Relaxed structures from a DFT study of these cases:
- atomic N on the Ni/Si-terminated NiSi(010) surface; axes b < a < c, 1.7 N atoms/nm²
- subsurface interstitial N under the Ni/Si-terminated NiSi(010) surface; axes b < a < c, 1.7 N atoms/nm²
- inward diffusion of N at the Ni/Si-terminated NiSi(010) surface; axes b < a < c, 1.7 N atoms/nm²
- outward diffusion of N at the Ni/Si-terminated NiSi(010) surface; axes b < a < c, 1.7 N atoms/nm²
- the transition state for diffusion of N into the Ni/Si-terminated NiSi(010) surface; axes b < a < c, 1.7 N atoms/nm²

They can include metastable forms, forms that only their symmetry keeps from distorting, and reference structures, such as a clean host or a free molecule. Many lattices were held, and may come from another functional. Learned potentials proposed many of the starting structures, and made any amorphous part.

A slab (1 N, 28 Ni and 28 Si atoms), relaxed in rev-vdW-DF2 with the first 16 atoms held:
57
Lattice="7.6088 0 0 -0.6272 7.5829 0 0 0 23.6" pbc="T T F"
Ni 6.301 1.15 5.5
Ni 0.941 2.583 5.5
Si 3.208 2.787 5.5
Si 6.317 3.427 5.5
Ni 2.183 4.942 5.5
Ni 4.431 6.374 5.5
Si 6.699 6.578 5.5
Si 2.199 7.218 5.5
Si 4.782 0.365 7.181
Si 0.283 1.005 7.181
Ni 2.55 1.209 7.181
Ni 4.799 2.641 7.181
Si 0.664 4.156 7.181
Si 3.774 4.796 7.181
Ni 6.041 5 7.181
Ni 0.681 6.433 7.181
Ni 6.289 1.146 8.826
Si 6.302 3.379 8.827
Si 6.701 6.588 8.822
Ni 0.916 2.561 8.886
Si 3.191 2.794 8.871
Ni 2.175 4.944 8.86
Ni 4.416 6.385 8.879
Si 2.209 7.233 8.857
Ni 6.044 4.956 10.434
Si 0.659 4.162 10.519
Ni 0.727 6.439 10.497
Si 4.932 0.377 10.594
Si 0.188 0.967 10.602
Ni 2.505 1.22 10.589
Ni 4.755 2.661 10.586
Si 3.752 4.846 10.565
N 6.495 0.067 11.61
Ni 0.867 2.648 12.22
Ni 2.115 4.983 12.225
Si 6.798 6.263 12.223
Si 3.172 2.863 12.268
Si 6.223 3.61 12.29
Si 2.167 7.279 12.279
Ni 4.335 6.4 12.4
Ni 6.134 1.496 12.75
Ni 0.606 6.534 13.947
Ni 2.494 1.328 13.952
Si 0.659 4.221 13.974
Si 3.642 4.911 14.027
Ni 5.971 5.093 14.039
Si 4.593 0.494 14.1
Si 0.308 1.137 14.057
Ni 4.645 2.839 14.099
Ni 6.21 1.254 15.475
Ni 0.868 2.683 15.622
Si 6.352 3.489 15.621
Ni 2.037 5.059 15.592
Ni 4.299 6.455 15.561
Si 6.562 6.789 15.555
Si 3.077 3.003 15.723
Si 2.117 7.329 15.695

A slab (1 N, 28 Ni and 28 Si atoms), relaxed in rev-vdW-DF2 with the first 16 atoms held:
57
Lattice="7.6088 0 0 -0.6272 7.5829 0 0 0 23.6" pbc="T T F"
Ni 6.301 1.15 5.5
Ni 0.941 2.583 5.5
Si 3.208 2.787 5.5
Si 6.317 3.427 5.5
Ni 2.183 4.942 5.5
Ni 4.431 6.374 5.5
Si 6.699 6.578 5.5
Si 2.199 7.218 5.5
Si 4.782 0.365 7.181
Si 0.283 1.005 7.181
Ni 2.55 1.209 7.181
Ni 4.799 2.641 7.181
Si 0.664 4.156 7.181
Si 3.774 4.796 7.181
Ni 6.041 5 7.181
Ni 0.681 6.433 7.181
Si 3.158 2.82 8.826
Si 6.32 3.414 8.845
Ni 4.437 6.327 8.819
Ni 6.34 1.138 8.91
Ni 0.914 2.584 8.918
Ni 2.133 4.972 8.863
Si 6.696 6.54 8.855
Si 2.188 7.238 8.872
Si 4.826 0.326 10.386
Ni 4.757 2.709 10.438
Ni 2.546 1.231 10.535
Si 3.765 4.834 10.51
Si 0.675 4.206 10.559
Ni 6.068 4.912 10.584
Ni 0.613 6.503 10.598
Si 0.246 1.056 10.663
Ni 1.189 2.77 12.238
Ni 2.184 5.026 12.229
Ni 4.417 6.319 12.238
Ni 4.448 1.142 12.348
N 7.233 1.645 12.296
Si 3.327 3.007 12.331
Si 6.118 3.093 12.31
Si 6.639 6.388 12.267
Si 2.12 7.271 12.291
Si 0.289 1.048 13.901
Si 0.669 4.212 13.934
Ni 6.043 4.899 13.915
Ni 0.608 6.493 13.895
Si 3.724 4.908 14.027
Ni 2.558 1.239 14.063
Ni 4.729 2.751 14.236
Si 4.808 0.356 14.332
Ni 0.883 2.599 15.486
Ni 6.425 1.15 15.576
Ni 2.03 4.991 15.57
Si 6.639 6.605 15.575
Si 3.056 2.986 15.704
Si 6.413 3.444 15.685
Ni 4.385 6.242 15.704
Si 2.199 7.205 15.688

A slab (1 N, 28 Ni and 28 Si atoms), relaxed in rev-vdW-DF2 with the first 16 atoms held:
57
Lattice="7.6088 0 0 -0.6272 7.5829 0 0 0 23.6" pbc="T T F"
Ni 6.301 1.15 5.5
Ni 0.941 2.583 5.5
Si 3.208 2.787 5.5
Si 6.317 3.427 5.5
Ni 2.183 4.942 5.5
Ni 4.431 6.374 5.5
Si 6.699 6.578 5.5
Si 2.199 7.218 5.5
Si 4.782 0.365 7.181
Si 0.283 1.005 7.181
Ni 2.55 1.209 7.181
Ni 4.799 2.641 7.181
Si 0.664 4.156 7.181
Si 3.774 4.796 7.181
Ni 6.041 5 7.181
Ni 0.681 6.433 7.181
Si 3.191 2.787 8.837
Si 6.331 3.415 8.832
Si 6.684 6.595 8.833
Si 2.208 7.197 8.83
Ni 6.297 1.144 8.867
Ni 0.926 2.57 8.87
Ni 2.166 4.92 8.881
Ni 4.425 6.364 8.861
Si 4.8 0.373 10.527
Ni 2.557 1.203 10.5
Ni 4.8 2.645 10.519
Si 3.782 4.763 10.514
Ni 6.051 4.998 10.499
Ni 0.668 6.431 10.495
Si 0.286 1.056 10.581
Si 0.631 4.123 10.577
Ni 4.47 6.344 12.148
Si 2.251 7.156 12.109
Ni 6.268 1.146 12.236
Si 3.188 2.757 12.204
Si 6.271 3.401 12.225
Ni 2.176 4.908 12.164
Si 6.713 6.606 12.195
Ni 0.886 2.68 12.394
Ni 2.593 1.136 13.703
Si 3.866 4.759 13.738
Ni 0.738 6.458 13.738
Ni 6.079 4.992 13.784
Si 4.693 0.278 13.919
Si 0.316 1.031 13.867
Ni 4.684 2.592 13.973
Si 1.079 4.267 14.368
Ni 6.315 0.94 15.387
Ni 4.485 6.25 15.386
N 7.201 4.433 15.466
Si 2.279 6.544 15.581
Si 2.287 2.259 15.663
Si 6.069 3.102 15.712
Ni 3.023 4.312 15.723
Si 6.731 6.214 15.701
Ni 1.198 0.324 15.825

A slab (1 N, 28 Ni and 28 Si atoms), relaxed in rev-vdW-DF2 with the first 16 atoms held:
57
Lattice="7.6088 0 0 -0.6272 7.5829 0 0 0 23.6" pbc="T T F"
Ni 6.301 1.15 5.5
Ni 0.941 2.583 5.5
Si 3.208 2.787 5.5
Si 6.317 3.427 5.5
Ni 2.183 4.942 5.5
Ni 4.431 6.374 5.5
Si 6.699 6.578 5.5
Si 2.199 7.218 5.5
Si 4.782 0.365 7.181
Si 0.283 1.005 7.181
Ni 2.55 1.209 7.181
Ni 4.799 2.641 7.181
Si 0.664 4.156 7.181
Si 3.774 4.796 7.181
Ni 6.041 5 7.181
Ni 0.681 6.433 7.181
Si 3.203 2.798 8.832
Si 6.317 3.431 8.849
Si 6.678 6.566 8.834
Si 2.21 7.2 8.828
Ni 6.289 1.145 8.866
Ni 0.93 2.576 8.876
Ni 2.174 4.929 8.89
Ni 4.428 6.36 8.858
Si 4.762 0.358 10.52
Si 0.274 0.971 10.511
Ni 2.563 1.207 10.475
Ni 4.804 2.654 10.513
Si 0.611 4.156 10.54
Si 3.82 4.796 10.518
Ni 0.663 6.435 10.495
Ni 6.059 4.995 10.598
Ni 0.957 2.533 12.092
Ni 2.192 4.971 12.079
Ni 6.248 1.158 12.168
Si 3.18 2.819 12.154
Ni 4.424 6.374 12.232
Si 6.696 6.612 12.218
Si 2.205 7.219 12.152
Si 6.286 3.403 12.296
Ni 2.493 1.208 13.746
Si 0.234 1.038 13.827
N 6.947 4.043 13.842
Si 1.068 4.206 13.85
Si 4.719 0.341 13.924
Ni 4.522 2.573 13.917
Ni 0.751 6.568 13.871
Si 3.952 4.862 14.029
Ni 6.049 5.714 14.323
Si 6.068 3.545 15.331
Ni 6.212 1.291 15.392
Si 2.767 2.881 15.421
Ni 2.237 5.083 15.467
Ni 4.27 6.607 15.681
Si 2.103 7.37 15.7
Ni 1.138 1.378 15.934
Si 6.856 7.046 15.941

A slab (1 N, 28 Ni and 28 Si atoms), relaxed in rev-vdW-DF2 with the first 16 atoms held:
57
Lattice="7.6088 0 0 -0.6272 7.5829 0 0 0 23.6" pbc="T T F"
Ni 6.301 1.15 5.5
Ni 0.941 2.583 5.5
Si 3.208 2.787 5.5
Si 6.317 3.427 5.5
Ni 2.183 4.942 5.5
Ni 4.431 6.374 5.5
Si 6.699 6.578 5.5
Si 2.199 7.218 5.5
Si 4.782 0.365 7.181
Si 0.283 1.005 7.181
Ni 2.55 1.209 7.181
Ni 4.799 2.641 7.181
Si 0.664 4.156 7.181
Si 3.774 4.796 7.181
Ni 6.041 5 7.181
Ni 0.681 6.433 7.181
Si 3.205 2.799 8.835
Si 6.319 3.423 8.841
Si 6.683 6.569 8.834
Si 2.21 7.202 8.831
Ni 6.29 1.144 8.865
Ni 0.935 2.577 8.88
Ni 2.172 4.928 8.888
Ni 4.424 6.358 8.866
Si 4.768 0.364 10.524
Si 0.282 0.976 10.508
Ni 2.568 1.212 10.488
Ni 4.799 2.655 10.523
Si 0.625 4.159 10.544
Si 3.791 4.786 10.537
Ni 0.678 6.43 10.508
Ni 6.048 4.992 10.558
Ni 0.975 2.544 12.112
Ni 6.265 1.165 12.173
Si 3.223 2.802 12.212
Ni 2.19 4.942 12.167
Ni 4.408 6.361 12.205
Si 6.673 6.607 12.161
Si 2.216 7.225 12.163
Si 6.29 3.43 12.251
Si 0.287 0.988 13.766
Ni 2.535 1.192 13.84
N 6.768 4.248 13.79
Ni 0.764 6.514 13.812
Si 4.706 0.265 13.928
Si 0.935 4.086 13.882
Ni 4.643 2.534 13.953
Si 3.878 4.862 14.042
Ni 5.951 5.946 14.333
Ni 6.283 1.073 15.331
Si 6.344 3.409 15.355
Ni 0.893 2.396 15.494
Ni 2.135 4.939 15.515
Si 3.111 2.863 15.565
Ni 4.07 6.535 15.722
Si 1.983 7.333 15.733
Si -0.408 7.12 15.914

A slab (1 N, 28 Ni and 28 Si atoms), relaxed in rev-vdW-DF2 with the first 16 atoms held:
57
Lattice="7.6088 0 0 -0.6272 7.5829 0 0 0 23.6" pbc="T T F"
Ni 6.301 1.15 5.5
Ni 0.941 2.583 5.5
Si 3.208 2.787 5.5
Si 6.317 3.427 5.5
Ni 2.183 4.942 5.5
Ni 4.431 6.374 5.5
Si 6.699 6.578 5.5
Si 2.199 7.218 5.5
Si 4.782 0.365 7.181
Si 0.283 1.005 7.181
Ni 2.55 1.209 7.181
Ni 4.799 2.641 7.181
Si 0.664 4.156 7.181
Si 3.774 4.796 7.181
Ni 6.041 5 7.181
Ni 0.681 6.433 7.181
Si 6.336 3.382 8.788
Si 6.685 6.616 8.818
Ni 6.293 1.137 8.865
Ni 0.94 2.559 8.878
Si 3.203 2.764 8.856
Ni 2.166 4.928 8.885
Ni 4.41 6.384 8.876
Si 2.196 7.223 8.865
Ni 6.053 4.984 10.34
Ni 4.839 2.658 10.529
Si 0.586 4.121 10.533
Si 3.796 4.736 10.495
Ni 0.633 6.427 10.518
Si 4.814 0.39 10.558
Si 0.297 1.016 10.557
Ni 2.582 1.214 10.599
Ni 2.127 4.843 12.03
Ni 4.548 6.322 12.052
Si 2.234 7.08 12.1
Ni 6.344 1.164 12.253
Ni 0.911 2.638 12.3
Si 3.265 2.832 12.281
Si 6.269 3.457 12.261
Si 6.876 6.568 12.378
N 6.005 5.087 13.002
Ni 2.688 1.064 13.731
Si 0.355 1.062 13.91
Si 5.017 0.292 13.981
Ni 4.735 2.519 13.985
Ni 2.995 6.073 14.032
Ni 0.724 6.636 14.144
Si 1.334 4.361 14.167
Si 4.728 4.718 14.284
Ni 6.88 4.824 15.1
Si 2.757 2.776 15.255
Ni 6.435 1.206 15.565
Ni 4.732 6.478 15.745
Si 2.575 7.37 15.862
Ni 1.365 1.091 16.048
Si 0.102 2.989 15.974
Si 6.927 6.866 16.041

A slab (1 N, 28 Ni and 28 Si atoms), relaxed in rev-vdW-DF2 with the first 16 atoms held:
57
Lattice="7.6088 0 0 -0.6272 7.5829 0 0 0 23.6" pbc="T T F"
Ni 6.301 1.15 5.5
Ni 0.941 2.583 5.5
Si 3.208 2.787 5.5
Si 6.317 3.427 5.5
Ni 2.183 4.942 5.5
Ni 4.431 6.374 5.5
Si 6.699 6.578 5.5
Si 2.199 7.218 5.5
Si 4.782 0.365 7.181
Si 0.283 1.005 7.181
Ni 2.55 1.209 7.181
Ni 4.799 2.641 7.181
Si 0.664 4.156 7.181
Si 3.774 4.796 7.181
Ni 6.041 5 7.181
Ni 0.681 6.433 7.181
Si 3.207 2.777 8.849
Si 6.315 3.425 8.842
Si 6.666 6.587 8.822
Si 2.21 7.21 8.829
Ni 6.29 1.15 8.855
Ni 0.928 2.569 8.871
Ni 2.186 4.919 8.882
Ni 4.414 6.361 8.89
Si 4.771 0.401 10.521
Si 0.277 0.986 10.539
Ni 2.544 1.216 10.52
Si 0.628 4.141 10.516
Si 3.813 4.739 10.545
Ni 6.072 4.994 10.548
Ni 0.671 6.434 10.45
Ni 4.819 2.654 10.551
Ni 4.475 6.379 12.042
Ni 2.148 4.837 12.052
Si 2.211 7.094 12.083
Ni 6.298 1.174 12.197
Si 3.188 2.721 12.238
Si 6.311 3.458 12.239
Si 6.721 6.585 12.207
Ni 0.892 2.612 12.252
Ni 2.659 0.991 13.789
N 5.713 4.001 13.769
Si 0.35 1.023 13.852
Ni 4.698 2.35 13.938
Ni 0.617 6.503 13.879
Si 5.05 0.166 13.97
Si 1.23 4.279 14.11
Ni 2.947 6.027 14.077
Si 4.425 4.534 14.807
Ni 6.833 4.73 15.184
Si 2.721 2.746 15.264
Ni 6.496 1.16 15.529
Ni 4.732 6.478 15.817
Si 2.547 7.32 15.892
Si 7.004 6.795 15.962
Ni 1.372 1.041 16.061
Si 0.214 2.976 16.089

A slab (1 N, 28 Ni and 28 Si atoms), relaxed in rev-vdW-DF2 with the first 16 atoms held:
57
Lattice="7.6088 0 0 -0.6272 7.5829 0 0 0 23.6" pbc="T T F"
Ni 6.301 1.15 5.5
Ni 0.941 2.583 5.5
Si 3.208 2.787 5.5
Si 6.317 3.427 5.5
Ni 2.183 4.942 5.5
Ni 4.431 6.374 5.5
Si 6.699 6.578 5.5
Si 2.199 7.218 5.5
Si 4.782 0.365 7.181
Si 0.283 1.005 7.181
Ni 2.55 1.209 7.181
Ni 4.799 2.641 7.181
Si 0.664 4.156 7.181
Si 3.774 4.796 7.181
Ni 6.041 5 7.181
Ni 0.681 6.433 7.181
Si 3.19 2.789 8.834
Si 6.328 3.403 8.824
Si 6.696 6.598 8.838
Si 2.207 7.2 8.839
Ni 6.293 1.135 8.878
Ni 0.927 2.564 8.864
Ni 2.171 4.923 8.888
Ni 4.428 6.37 8.857
Ni 2.554 1.208 10.51
Ni 4.786 2.64 10.51
Si 3.799 4.795 10.52
Ni 6.051 5.006 10.471
Ni 0.675 6.428 10.521
Si 4.786 0.356 10.554
Si 0.292 1.015 10.562
Si 0.637 4.112 10.563
Ni 2.174 4.914 12.086
Ni 6.31 1.146 12.209
Si 3.141 2.8 12.181
Si 6.308 3.467 12.154
Ni 4.426 6.381 12.222
Si 6.689 6.564 12.201
Si 2.241 7.193 12.166
Ni 0.858 2.588 12.382
Ni 4.778 2.728 13.747
Ni 0.737 6.297 13.718
Ni 2.671 1.162 13.808
Ni 5.905 5.081 13.839
Si 0.35 0.846 13.922
Si 3.616 4.782 13.863
Si 4.987 0.418 14.009
Si 0.361 3.925 14.262
N 6.397 3.606 15.052
Ni 4.279 6.271 15.435
Ni 1.977 4.931 15.45
Si 3.123 2.848 15.582
Si 2.31 7.235 15.588
Ni 6.615 0.371 15.724
Ni 1.399 1.255 15.937
Si -0.011 6.398 15.938
Si 5.602 2.377 15.979
